Calculated properties

Within r2SCAN, Al3PtY3Ge2 (P-62m) is found to have an EFG asymmetry parameter η at the Y site of 0.57, a zz component of the Pt electric-field-gradient tensor in its principal axis system of -1.19 ×10²¹ V/m² and an EFG asymmetry parameter η at the Pt site of 0.00.
Within HSE06, Si0.06As0.11Sb0.13Se0.161S0.539 glass (remark: a learned potential made the glass; the network and its density may be an artifact of the potential) is found to have a calculated bandgap energy with band tails omitted of 2.604 eV.
Y2ScAl (P4mm) was studied in r2SCAN, where its average QTAIM charge of Y equals 0.63 e, its average QTAIM charge of Sc equals 0.74 e and its average QTAIM charge of Al equals -1.75 e.
Within r2SCAN + spin-orbit coupling, Rh2Ni7Fe (P-1) is found to have a magnetocrystalline anisotropy constant of 0.55 MJ/m³, a magnetic anisotropy energy (MAE) of 0.049 meV per magnetic atom, a μ₀H_K of 1.4 T, a magnetic hardness parameter of 0.82 and a theoretical maximum energy product of 203 kJ/m³.
When LaCo5 (P6/mmm) is measured, the saturation moment per atom is 1.18 μB (CaCu5 type, 4.2 K). Within r2SCAN, CaCu5-type LaCo5 (P6/mmm) is found to have a net magnetization of 1.3 Bohr magnetons per atom.
an In0.25Al0.75N/Al0.0625Ga0.9375N heterostructure, strained to GaN (0001) was studied in HSE06 + spin-orbit coupling (remark: this method failed a lab check: barrier for holes), where its barrier height for holes going from the first layer to the second layer equals -0.266 eV.
Measurements on Rb (Im-3m) find a C11 of 2.96 GPa (bcc), a C12 of 2.44 GPa (bcc) and a C44 of 1.71 GPa (cubic, single crystal, 170 K). body-centered cubic rubidium was studied in B3LYP (remark: from a calculation that gave no moduli), where its elastic modulus C11 equals 2.5 GPa, its elastic modulus C12 equals 2.5 GPa, its elastic modulus C13 equals 2.5 GPa, its elastic modulus C33 equals 2.5 GPa, its elastic modulus C44 equals 1.1 GPa and its elastic modulus C66 equals 1.1 GPa.
SnNi5Te2 (I4/mmm) was studied in r2SCAN, where its Néel temperature TN equals 49 K, its T_MFA equals 62 K and its paramagnetic Curie temperature θp equals 39 K.
A Si-on-Al substitution (SiAl) in CH10AlFN2O6P2 (Cmcm) was studied in r2SCAN+rVV10 with HSE06 band edges, where its no. of unpaired e⁻ (charge +1) equals 0.00, its no. of unpaired e⁻ (charge 0) equals 1 and its no. of unpaired e⁻ (charge -1) equals 0.00.
NiCoSrAs2 (I-4m2) was studied in r2SCAN + spin-orbit coupling, where its magnetocrystalline anisotropy constant equals -0.31 MJ/m³ and its magnetic anisotropy energy (MAE) equals -0.18 meV per magnetic atom.
Within r2SCAN, the 193Ir nuclear gamma resonance (NGR) spectrum of Ga4PdIr2Sr (R-3m) is found to have an electric quadrupole splitting at the iridium nucleus of 0.27 mm/s, a zz component of the Ir electric-field-gradient tensor in its principal axis system of 1.76 ×10²¹ V/m² and an EFG asymmetry parameter η at the Ir site of 0.00.
Within r2SCAN with HSE06 band edges, a F-on-O substitution (FO) in BiCuOSe (bismuth copper oxyselenide) (P4/nmm) (at the chemical potential limit most favorable to the defect) is found to have an E_form (EF at midgap) of 0.75 eV.
A Mn-on-Bi substitution (MnBi) in BiLaBa2O6 (C2/m) (at the chemical potential limit most favorable to the defect) was studied in r2SCAN with HSE06 band edges (remark: further charges may be stable), where its E_form (EF at midgap) equals 1.42 eV.
Rh2MnLa2 (Immm) was studied in r2SCAN, where its Ranganathan–Ostoja-Starzewski anisotropy index equals 2.5.
Within r2SCAN with HSE06 band edges, a Cl-on-O substitution (ClO) in NaBS2O8 (P2/c) (4g site at (0.16, 0.15, 0.99)) (remark: further charges may be stable) is found to have a (-/+) thermodynamic transition level above the valence band edge of 3.77 eV and a (-/+) thermodynamic transition level below the conduction band edge of 4.48 eV.
Within r2SCAN, Ti6O11(OH)2 (hexatitanic acid) (C2/m) is found to have a √⟨u²⟩ per Cartesian component for Ti at 0 K of 0.039 Å, a √⟨u²⟩ per Cartesian component for O at 0 K of 0.058 Å and a √⟨u²⟩ per Cartesian component for H at 0 K of 0.145 Å.